First-principles data

Compound & Symmetry & Case & Functional & Interatomic distance of the most elongated Zn-O neighbor pair at 14.5% applied biaxial strain [angstrom] & Interatomic distance of the most elongated Zn-O neighbor pair at 15% applied biaxial strain [angstrom] & Interatomic distance of the most elongated Zn-O neighbor pair at 16% applied biaxial strain [angstrom] \\
\hline
zinc monoxide (ZnO) & P6_3mc, #186 & wurtzite structure, in biaxial tension in (11-20), equal strains in the plane, free along its normal & r²SCAN & 2.426 & 2.870 & 2.968 \\